According to LC-ωPBE-D3(BJ)/SMD//B3LYP-D4, the aqueous-phase hydrolysis of the Nb-O linkage by H3O⁺ in the NbO(OH)2-ONbO(OH)2 cluster representing Nb2O5 (3 further explicit waters, etchant at 1 mol/L, hydrolysis) (remark: this method missed its lab check; rough, as its top isn't a saddle; the metal has fewer neighbors than in many solids, so may react far more easily than its film; the metal may hold too few waters; ωB97M-V's barriers on metals are below measured ones; forms with a further bridge, which can be much lower, were left out) has a free energy of activation ΔG_act (25 °C, max. rise from reactants or any prior minimum) of 49.7 kJ/mol and a base-10 logarithm of the per-bond Eyring rate in s⁻¹ at 25 °C and an etchant concentration of 1 mol L⁻¹ of 4.1.
At the r2SCAN-D4/SMD//B3LYP-D4 level, the splitting of the Si–Si bond of the SiGe model cluster SiH(GeH3)(SiH3)-SiH3 on reaction with the F⁻ anion under aqueous conditions (3 further explicit waters, etchant at 1 mol/L, associative path) (remark: this method missed its lab check) shows a free energy of activation ΔG_act (25 °C, max. rise from reactants or any prior minimum) of 112.2 kJ/mol and a base-10 logarithm of the per-bond Eyring rate in s⁻¹ at 25 °C and an etchant concentration of 1 mol L⁻¹ of -6.9.
At the r2SCAN-D4/SMD//B3LYP-D4 level, HF2⁻ attack on a Si(OH)3-OSiH3 cluster representing SiO2 with Si–O bond rupture in aqueous medium (1 further explicit water, etchant at 1 mol/L, associative path) (remark: this method missed its lab check; with so few waters the separated reactants lie too high, so the etchant seems too reactive) shows a free energy of activation ΔG_act (25 °C, max. rise from reactants or any prior minimum) of 37.5 kJ/mol and a base-10 logarithm of the per-bond Eyring rate in s⁻¹ at 25 °C and an etchant concentration of 1 mol L⁻¹ of 6.2.
At the LC-ωPBE-D3(BJ)/SMD//B3LYP-D4 level, Si–Si bond cleavage in the SiGe cluster model SiH(GeH3)2-SiH3 by HF2⁻ in aqueous solution (3 further explicit waters, etchant at 1 mol/L, an alternative to the lowest path found, direct path with no adduct) (remark: this method missed its lab check) shows a free energy of activation ΔG_act (25 °C, max. rise from reactants or any prior minimum) of 134.2 kJ/mol.
According to LC-ωPBE-D3(BJ)/SMD//B3LYP-D4, the aqueous cleavage of the Si-H bond of SiH-H on an edge of a ten-atom cage cut from silicon and capped with H, as on a (100) face (a cluster model of silicon) by F⁻ (3 further explicit waters, etchant at 1 mol/L, associative path) (remark: this method missed its lab check) has a free energy of activation ΔG_act (25 °C, max. rise from reactants or any prior minimum) of 121.7 kJ/mol and a base-10 logarithm of the per-bond Eyring rate in s⁻¹ at 25 °C and an etchant concentration of 1 mol L⁻¹ of -8.5.
At the ωB97M-V/C-PCM//B3LYP-D4 level, the H3O⁺-promoted hydrolysis of the Si–N bond of the Si3N4 model cluster Si(NHSiH3)(NH2)2-NHSiH3 in water (3 further explicit waters, etchant at 1 mol/L, associative path) (remark: this method missed its lab check; probably overstates the barrier, as another protonated group would leave first; ωB97M-V's Si-N barriers are far below those from measured etch rates) shows a free energy of activation ΔG_act (25 °C, max. rise from reactants or any prior minimum) of 65.9 kJ/mol and a base-10 logarithm of the per-bond Eyring rate in s⁻¹ at 25 °C and an etchant concentration of 1 mol L⁻¹ of 1.2.
According to ωB97M-V/C-PCM//B3LYP-D4, the aqueous cleavage of the Si-H bond of SiH(SiH3)2-H (a cluster model of silicon) by HCl (3 further explicit waters, etchant at 1 mol/L, its parts already together, direct path with no adduct) (remark: this method missed its lab check) has a free energy of activation ΔG_act (25 °C, max. rise from reactants or any prior minimum) of 107.8 kJ/mol and a log10 of the per-bond transition state theory rate in s⁻¹ at 25 °C with 1 M preformed etchant complex of -6.1.
At the ωB97M-V/SMD//B3LYP-D4 level, Si–N acid hydrolysis with H3O⁺(aq) at Si(NH2)2-NH in cyclo-Si(NH2)2NH(SiH2NH) (Si3N4 cluster model) (3 further explicit waters, etchant at 1 mol/L, an alternative to the lowest path found, associative path) (remark: this method missed its lab check; ωB97M-V's Si-N barriers are far below those from measured etch rates) shows a free energy of activation ΔG_act (25 °C, max. rise from reactants or any prior minimum) of 24.4 kJ/mol.